Calculated properties

crystal, symmetry, case, functional, density [g/cm³], cohesive energy [eV/atom]
TiGe₂N₄, "P6₃/mmc, #194", treated as non-magnetic, r2SCAN meta-GGA, 5.13, 5.05